Simulation summary

When an In atom (neighbours O at 2.06, 2.08, 2.18 and 2.25 Å; nearest metal In at 3.05 Å; 1.88 Å from the defect) at an O vacancy (charge +1; the missing O was bonded to 2 In and 1 Ga; nearest metals In at 1.9 Å, In at 2.2 Å, Ga at 2.9 Å, Ga at 3.2 Å and Zn at 3.2 Å) in reduced-density amorphous InGaZnO4 (ρ = 5.53 g cm⁻³) is calculated with HSE06 on r2SCAN geometries (remark: a learned potential made the glass; this form is never the stable one in HSE06), the spin-up minus spin-down s-electron count in the atomic PAW sphere is 0.062 electrons, the on-site p spin magnetisation within the PAW radius is 0.062 electrons and the spin-up minus spin-down d occupation in the atom's PAW sphere is 0.012 electrons.